Simulation summary

With PBE0-D3(BJ), we obtain for gaseous Si2H6 a Si-H bond length of 1.49 Å and a Si-Si distance of 2.34 Å.

Calculations on the first transition state in the aqueous cleavage of the Si-H bond of Si(SiH3)2(OH)-H (a cluster model of silicon) by HF2⁻ (3 further explicit waters, etchant at 1 mol/L, associative path; at this point: Si-F forms) with B3LYP-D4/C-PCM yield a Si-H bond distance (bond to the leaving group) of 1.522 Å, a magnitude of the unstable-mode frequency of 85 cm-1, a Si-F distance (forming bond) of 2.167 Å and an attack angle relative to the bond to the leaving group of 178 °.

With B3LYP-D4/C-PCM, we obtain for the intermediate in the aqueous cleavage of the Si-H bond of Si(GeH3)3-H (a cluster model of SiGe) by F⁻ (3 further explicit waters, etchant at 1 mol/L, associative path; at this point: adduct) a Si-H bond distance (bond to the leaving group) of 1.488 Å, a Si-F bond length (entering group) of 1.935 Å and a ∠(new ligand–central atom–leaving group) of 85 °.

Calculations on the second transition state in the aqueous oxidation of the Si-H bond of Si(SiH3)2(OH)-H (a cluster model of silicon) by H2O2 (3 further explicit waters, etchant at 1 mol/L, multistep oxidation; at this point: H-O forms, Si-H breaks, O-O breaks and 2 H transfers) with B3LYP-D4/C-PCM yield a Si-H bond distance (bond to the leaving group) of 1.605 Å and a magnitude of the unstable-mode frequency of 661 cm-1.

Calculations on the gas-phase insertion SiH(CH3)3 + SiH2 → CH3Si(CH3)2SiH3 with ωB97X-D3(BJ) yield a distance in the product between the formerly bonded Si and H atoms of 3.19 Å, a Mayer bond order between the formerly bonded Si and H atoms in the product of 0.00, a Si-Si distance (new bond in the product) of 2.33 Å, a Si-Si Mayer bond order (new bond in the product) of 0.93, a length of the new silicon–hydrogen bond in the reaction product of 1.49 Å and a BO_Mayer(Si–H) of the new bond in the product of 0.95.

Calculations on the transition state of the gas-phase ligand exchange SiHCl3 + Al(CH3)3 → SiCl3CH3 + AlH(CH3)2 (singlet path) with ωB97X-D3(BJ) yield a r_Si–H (breaking bond) of 1.61 Å, a Mayer bond index of the breaking Si···H bond of 0.51, a r_Al–C (breaking bond) of 2.17 Å, a Mayer bond index of the breaking Al···C bond of 0.46, a Si-C distance (forming bond) of 2.06 Å and a forming-bond Si-C Mayer BO of 0.77.

Calculations on the gas-phase protonolysis TS for SiH₂Cl₂ + N₂H₄ → SiHCl₂NHNH₂ + H₂ (singlet path) with ωB97X-D3(BJ) yield a r_Si–H (breaking bond) of 1.80 Å, a Mayer bond index of the breaking Si···H bond of 0.51, a r_H–N (breaking bond) of 1.25 Å, a Mayer bond index of the breaking H···N bond of 0.44, a Si-N distance (forming bond) of 1.84 Å and a forming-bond Si-N Mayer BO of 0.88.

With B3LYP-D4/C-PCM, we obtain for the second transition state in the aqueous cleavage of the Si-H bond of Si(OSiH3)3-H (a cluster model of silicon's native oxide) by OH⁻ (3 further explicit waters, etchant at 1 mol/L, associative path; at this point: Si-H breaks) a Si-H bond distance (bond to the leaving group) of 2.159 Å and a magnitude of the unstable-mode frequency of 328 cm-1.

With B3LYP-D4/C-PCM, we obtain for the third transition state in the aqueous oxidation of the Si-H bond of Si(SiH3)2(OH)-H (a cluster model of silicon) by peracetic acid (3 further explicit waters, etchant at 1 mol/L, multistep oxidation; at this point: H-O forms, Si-H breaks, O-O breaks and 3 H transfers) a Si-H bond distance (bond to the leaving group) of 1.591 Å and a magnitude of the unstable-mode frequency of 587 cm-1.

Calculations on the reaction of SiH₂I₂ with Si₂H₆ to form SiH₃SiHI₂ and SiH₄ in the gas phase with ωB97X-D3(BJ) yield a distance between the Si and H atoms of the reacting bond in the first reactant of 1.48 Å, a Mayer bond order in reactant 1 of the Si–H bond involved in the reaction of 0.94, an atomic charge of Si in the first reactant from Hirshfeld population analysis of 0.24 e, a silicon-silicon internuclear separation in the reacting bond of the second reactant of 2.33 Å, a bond order (Mayer) of the second reactant's Si-Si bond involved in the reaction of 0.95 and a Hirshfeld stockholder charge on the Si atom where the second reactant reacts of 0.2 e.

Calculations on the gas-phase oxidative addition Ru(Me-amd)2(CO) + SiH4 → RuH(Me-amd)2(SiH3)(CO) (Me-amd: N,N'-dimethylacetamidinate) with ωB97X-D3(BJ) (remark: a species has a lower, rearranged form; the bond is only partly broken in the product) yield a distance in the product between the formerly bonded Si and H atoms of 1.76 Å, a Mayer bond order between the formerly bonded Si and H atoms in the product of 0.41, a length of the new ruthenium–silicon bond in the reaction product of 2.41 Å, a BO_Mayer(Ru–Si) of the new bond in the product of 0.66, a length of the new ruthenium–hydrogen bond in the reaction product of 1.61 Å and a BO_Mayer(Ru–H) of the new bond in the product of 0.56.

Calculations on the first transition state in the aqueous cleavage of the Si-H bond of Si(GeH3)F2-H (a cluster model of SiGe) by HF (3 further explicit waters, etchant at 1 mol/L, associative path; at this point: Si-F forms and H transfer) with B3LYP-D4/C-PCM yield a Si-H bond distance (bond to the leaving group) of 1.469 Å, a magnitude of the unstable-mode frequency of 137 cm-1, a Si-F distance (forming bond) of 2.428 Å and an attack angle relative to the bond to the leaving group of 75 °.